Simulation summary

DFT-HSE06 run on tetragonal InAg2MgBa in I-4m2 finished: lowest zone-centre optic mode frequency (negative when imaginary) = 69.49 cm⁻¹